CuNiSb (P4/nmm) by DFT-PBEsol -> atomic volume 15.0 A^3/atom
Mg3Zn2S5 (R-3m) by DFT-r2SCAN -> E_form -1.28 eV/atom
Ta₅Au (C2/m) by DFT-PBEsol -> compression modulus 215 GPa
CrIrTe (Cmcm), +1.2% shear strain between [010] and [001] by MS-PBEl -> D(E) averaged from about 0.2 eV below to about 0.2 eV above EF 0.353 states/eV per atom
gadolinium disilicate (Gd₂Si₂O₇) (C2/m), at 20 GPa by DD-r2SCANH -> highest spin magnetic moment among all atomic sites 6.928 μ_B
ZnSiPSb (I2₁2₁2₁) by mBEEF -> atomic volume 22.9 A^3/atom
Ti₃Pt₂PdGa₂Al (Amm2) by DFT-PBEsol -> atomic volume 15.3 A^3/atom
Ca₂Pb₃Bi₂O₂ (P4̄m2) by DFT-PBEsol -> elastic constant C33 57.68 GPa, elastic constant C44 15.94 GPa, Poisson's ratio νH in the Hill approximation 0.339, vL (polycrystal) 3.088 km/s, polycrystalline transverse sound velocity 1.526 km/s, θD from the mean sound velocity 173.0 K
CsAgAu2Se2 (C2/m) by DFT-PBEsol -> low-frequency dielectric constant 8.7
Sr₂CoZnO₂Se₂ (P3m1) by DFT-PBEsol (remark: not the ground state) -> calculated bandgap energy 0.00 eV
3R-tungsten(IV) sulfide (R3m), shear strain of +6.75% between the [112̄0] and [0001] directions by GFN1-xTB (tight binding) (remark: doubtful: it relaxed to a cell whose proportions differ from the given one's by over 8%) -> strain energy 3.490 meV atom⁻¹, shearing stress 0.980 GPa
Ca₂LaTaO₆ (R3̄) by SevenNet-0 (machine-learned potential) -> atomic volume 14.7 A^3/atom
Mg₂ZnO₃ (I4/mmm), +2.4% strain applied along the [110] axis by AM05 -> atomic volume 9.7 A^3/atom
Ba₂ScAuO₄ (P4/mmm), in the Ba₂ScAgO₄ lattice by DFT-HSE06 -> calculated Eg (direct) 3.195 eV
CsBi2F7 (Cmmm), +0.75% uniaxial strain along [001] by PET-MAD-S 1.6 (machine-learned potential) (remark: without LO-TO splitting) -> highest Γ-point phonon frequency 449 1/cm
Pb6S5 (C2/m) by revTPSS (remark: doubtful: it includes the strain energy of another functional's geometry) -> E_form -0.42 eV/atom